{"formula": "ZrO2", "sg": "Pca21", "case": "-0.5% biaxial strain in the (001) plane", "xc": "LDA", "E_strain [meV per atom]": 0.827, "mean in-plane normal stress in the tension-positive convention [GPa]": -2.440}
{"formula": "clinopyroxene NaTiSi2O6", "case": "+1.5% uniaxial strain along [100], other dimensions held", "xc": "MACE-MPA-0 (machine-learned potential)", "E_strain [meV per atom]": 1.412, "applied uniaxial stress (σ > 0 for tension) [GPa]": 2.620}
{"formula": "pyrochlore Lu2Ti2O7", "case": "-3% biaxial strain in the (001) plane", "xc": "r2SCAN", "E_strain [meV per atom]": 29.67, "mean in-plane normal stress in the tension-positive convention [GPa]": -14.32}
{"formula": "Cu6InBi", "sg": "Pmm2", "case": "+1.5% biaxial strain in the (001) plane", "xc": "PET-MAD-S 1.6 (machine-learned potential)", "E_strain [meV per atom]": 2.148, "mean in-plane normal stress in the tension-positive convention [GPa]": 1.541}